Calculations on the reaction Zr-O + H2 → Zr-H + H-O of one molecule with one Zr-O bond in glassy Zr2Al2O7 (single site chosen for a low-energy product: bond length 2 Å, Zr under attack bound to 6 O, departing O bound to 3 Zr with angles of 103° and 126° to that bond) with transition-state theory on r2SCAN+rVV10 (remark: not checked against measurements; a learned potential made the glass; other bonds change too; includes the molecule's move from another atom, where it may react more easily; the attacked bond doesn't fully break; no tunnelling or back reaction) yield a log10 prefactor (s⁻¹, incl. ZPE term, 25 °C) of 14.2, a log10 prefactor (s⁻¹, incl. ZPE term, 400 °C) of 13.5 and a log10 prefactor (s⁻¹, incl. ZPE term, 900 °C) of 13.2.
With transition-state theory on r2SCAN+rVV10, we obtain for the reaction Si-O + HBr → Si-Br + H-O of one molecule with one Si-O bond in amorphous Si4O5N2 (at one 1.66 Å bond picked as typical, with the attacked Si bonded to 3 O and 1 N, and the leaving O to 2 Si at an angle of 93° to the bond) (remark: not checked against measurements; a learned potential made the glass; the attacked bond doesn't fully break; no tunnelling or back reaction) a log10 prefactor (s⁻¹, incl. ZPE term, 25 °C) of 13.6, a log10 rate coefficient (s⁻¹, molecule already at the bond, 400 °C) of 7.6, a log10 of the rate in s⁻¹, normalized per bond, at the equilibrium gas loading for 1 bar and 400 °C of -11.1, a log10 prefactor (s⁻¹, incl. ZPE term, 400 °C) of 13.2, a log10 rate coefficient (s⁻¹, molecule already at the bond, 900 °C) of 9.9 and a log10 of the rate in s⁻¹, normalized per bond, at the equilibrium gas loading for 1 bar and 900 °C of -4.1.
Calculations on the reaction Si-O + H2S → Si-SH + H-O of one molecule with one Si-O bond in amorphous SiO2 with one OH group to six Si (modelled as Si36O75H6) (at one 1.61 Å bond picked as typical, with the attacked Si bonded to 4 O, and the leaving O to 2 Si at an angle of 150° to the bond) with transition-state theory on r2SCAN+rVV10 (remark: not checked against measurements; the glass is a bond-switching model; no tunnelling or back reaction) yield a log10 prefactor (s⁻¹, incl. ZPE term, 25 °C) of 10.1, a log10 rate coefficient (s⁻¹, molecule already at the bond, 400 °C) of -9.3, a log10 of the rate in s⁻¹, normalized per bond, at the equilibrium gas loading for 1 bar and 400 °C of -12.6, a log10 prefactor (s⁻¹, incl. ZPE term, 400 °C) of 10.5, a log10 rate coefficient (s⁻¹, molecule already at the bond, 900 °C) of -0.8 and a log10 of the rate in s⁻¹, normalized per bond, at the equilibrium gas loading for 1 bar and 900 °C of -5.1.
With transition-state theory on r2SCAN+rVV10, we obtain for the reaction S-S + H2O → S-OH + H-S of one molecule with one S-S bond in glassy GeS2 (at one typical 2.06 Å bond, attacked S bonded to 1 S and 1 Ge, leaving S bonded to 1 S and 1 Ge at 102° to the bond) (remark: not checked against measurements; a learned potential made the glass; the highest of 2 saddles; no tunnelling or back reaction) a log10 prefactor (s⁻¹, incl. ZPE term, 25 °C) of 13.7, a log10 rate coefficient (s⁻¹, molecule already at the bond, 400 °C) of -9.3, a log10 of the rate in s⁻¹, normalized per bond, at the equilibrium gas loading for 1 bar and 400 °C of -14.1, a log10 prefactor (s⁻¹, incl. ZPE term, 400 °C) of 12.8, a log10 rate coefficient (s⁻¹, molecule already at the bond, 900 °C) of -0.2 and a log10 of the rate in s⁻¹, normalized per bond, at the equilibrium gas loading for 1 bar and 900 °C of -5.7.
With transition-state theory on r2SCAN+rVV10, we obtain for the reaction Zr-O + HBr → Zr-Br + H-O of one molecule with one Zr-O bond in amorphous ZrO2 (at one 2.18 Å bond picked as typical, with the attacked Zr bonded to 7 O, and the leaving O to 3 Zr at angles of 102° and 103° to the bond) (remark: not checked against measurements; a learned potential made the glass; other bonds change too; the attacked bond doesn't fully break; no tunnelling or back reaction) a log10 prefactor (s⁻¹, incl. ZPE term, 25 °C) of 13.0, a log10 prefactor (s⁻¹, incl. ZPE term, 400 °C) of 12.9 and a log10 prefactor (s⁻¹, incl. ZPE term, 900 °C) of 12.8.
With transition-state theory on r2SCAN+rVV10, we obtain for the reaction Si-C + H2S → Si-SH + H-C of one molecule with one Si-C bond in hydrogenated amorphous silicon carbide (SiC:H) with 42% H (modelled as Si40C44H60) (at one 1.89 Å bond picked for a low product, with the attacked Si bonded to 4 C, and the leaving C to 1 H and 3 Si at angles of 84°, 113° and 116° to the bond) (remark: not checked against measurements; the glass is a bond-switching model; the highest of 2 saddles; rough, as the saddle's unstable mode wasn't resolved; no tunnelling or back reaction) a log10 prefactor (s⁻¹, incl. ZPE term, 25 °C) of 12.9, a log10 rate coefficient (s⁻¹, molecule already at the bond, 400 °C) of -0.2, a log10 of the rate in s⁻¹, normalized per bond, at the equilibrium gas loading for 1 bar and 400 °C of -9.9, a log10 prefactor (s⁻¹, incl. ZPE term, 400 °C) of 12.7, a log10 rate coefficient (s⁻¹, molecule already at the bond, 900 °C) of 5.2 and a log10 of the rate in s⁻¹, normalized per bond, at the equilibrium gas loading for 1 bar and 900 °C of -3.5.
With transition-state theory on r2SCAN+rVV10, we obtain for the reaction La-O + CH3OH → La-OCH3 + H-O of one molecule with one La-O bond in glassy La2Si2O7 (one 2.36 Å bond, chosen for its low-lying saddle point, between the attacked La (bonded to 6 O) and the leaving O (bonded to 1 Si and 2 La, at 101° and 165° to the bond)) (remark: not checked against measurements; a learned potential made the glass; other bonds change too; no tunnelling or back reaction) a log10 prefactor (s⁻¹, incl. ZPE term, 25 °C) of 13.4, a log10 prefactor (s⁻¹, incl. ZPE term, 400 °C) of 12.8 and a log10 prefactor (s⁻¹, incl. ZPE term, 900 °C) of 12.7.
Calculations on the reaction Ge-Ge + HF → Ge-F + H-Ge of one molecule with one Ge-Ge bond in glassy GeSe (one typical bond, r = 2.53 Å, attacked Ge with CN_Se = 2 and CN_Ge = 2, leaving Ge with CN_Se = 2 and CN_Ge = 2, leaving-atom angles to the bond 95°/108°/139°) with transition-state theory on r2SCAN+rVV10 (remark: not checked against measurements; a learned potential made the glass; no tunnelling or back reaction) yield a log10 prefactor (s⁻¹, incl. ZPE term, 900 °C) of 13.4.
With transition-state theory on r2SCAN+rVV10, we obtain for the reaction Si-O + CH3OH → Si-OCH3 + H-O of one molecule with one Si-O bond in organosilicate glass (SiCOH) with one methyl group to each Si (modelled as Si22C22O33H66) (at one 1.63 Å bond picked for a low product, with the attacked Si bonded to 4 O, and the leaving O to 2 Si at an angle of 128° to the bond) (remark: not checked against measurements; the glass is a bond-switching model; no tunnelling or back reaction) a log10 prefactor (s⁻¹, incl. ZPE term, 25 °C) of 13.8, a log10 rate coefficient (s⁻¹, molecule already at the bond, 400 °C) of -0.3, a log10 of the rate in s⁻¹, normalized per bond, at the equilibrium gas loading for 1 bar and 400 °C of -8.9, a log10 prefactor (s⁻¹, incl. ZPE term, 400 °C) of 12.9, a log10 rate coefficient (s⁻¹, molecule already at the bond, 900 °C) of 5.1 and a log10 of the rate in s⁻¹, normalized per bond, at the equilibrium gas loading for 1 bar and 900 °C of -3.4.
Calculations on the reaction Ca-O + H2 → Ca-H + H-O of one molecule with one Ca-O bond in glassy CaMgSi2O6 (bond length 2.47 Å (representative site), attacked Ca bonded to 5 O, leaving O bonded to 1 Si, 2 Mg and 1 Ca, angles to the bond 92°, 97° and 117°) with transition-state theory on r2SCAN+rVV10 (remark: not checked against measurements; a learned potential made the glass; other bonds change too; rough, as the saddle's unstable mode wasn't resolved; no tunnelling or back reaction) yield a log10 prefactor (s⁻¹, incl. ZPE term, 25 °C) of 11.5, a log10 prefactor (s⁻¹, incl. ZPE term, 400 °C) of 11.8 and a log10 prefactor (s⁻¹, incl. ZPE term, 900 °C) of 11.8.
Calculations on the reaction Si-Si + H2 → Si-H + H-Si of one molecule with one Si-Si bond in glassy SiO_x at x = 1.75 (Si40O70 structural model) (at one 2.33 Å bond picked for a low transition state and as typical, with the attacked Si bonded to 3 O and 1 Si, and the leaving Si to 2 O and 2 Si at angles of 103°, 113° and 114° to the bond) with transition-state theory on r2SCAN+rVV10 (remark: not checked against measurements; the glass is a bond-switching model; other bonds change too; no tunnelling or back reaction) yield a log10 prefactor (s⁻¹, incl. ZPE term, 900 °C) of 9.3.
Calculations on the reaction B-O + HBr → B-Br + H-O of one molecule with one B-O bond in borophosphosilicate glass with three B and two P to 14 Si (modelled as Si28B6P4O75) (at one 1.37 Å bond picked for a low transition state, with the attacked B bonded to 3 O, and the leaving O to 1 B and 1 Si at an angle of 118° to the bond) with transition-state theory on r2SCAN+rVV10 (remark: not checked against measurements; the glass is a bond-switching model; the attacked bond doesn't fully break; no tunnelling or back reaction) yield a log10 prefactor (s⁻¹, incl. ZPE term, 900 °C) of 11.6.
Calculations on the reaction Se-Se + H2S → Se-SH + H-Se of one molecule with one Se-Se bond in amorphous GeSe2 (at one 2.36 Å bond picked as typical, with the attacked Se bonded to 1 Se and 1 Ge, and the leaving Se to 1 Ge and 1 Se at an angle of 98° to the bond) with transition-state theory on r2SCAN+rVV10 (remark: not checked against measurements; a learned potential made the glass; other bonds change too; the highest of 2 saddles; no tunnelling or back reaction) yield a log10 prefactor (s⁻¹, incl. ZPE term, 25 °C) of 12.4, a log10 rate coefficient (s⁻¹, molecule already at the bond, 400 °C) of -2.4, a log10 of the rate in s⁻¹, normalized per bond, at the equilibrium gas loading for 1 bar and 400 °C of -8.4, a log10 prefactor (s⁻¹, incl. ZPE term, 400 °C) of 12.1, a log10 rate coefficient (s⁻¹, molecule already at the bond, 900 °C) of 3.7 and a log10 of the rate in s⁻¹, normalized per bond, at the equilibrium gas loading for 1 bar and 900 °C of -2.7.
Calculations on the reaction Si-O + CH3OH → Si-OCH3 + H-O of one molecule with one Si-O bond in organosilicate glass (SiCOH) with CH2 as a quarter of its bridges (modelled as Si32C16O48H32) (at one 1.62 Å bond picked as typical, with the attacked Si bonded to 4 O, and the leaving O to 2 Si at an angle of 128° to the bond) with transition-state theory on r2SCAN+rVV10 (remark: not checked against measurements; the glass is a bond-switching model; rough, as the saddle's unstable mode wasn't resolved; no tunnelling or back reaction) yield a log10 prefactor (s⁻¹, incl. ZPE term, 900 °C) of 11.0.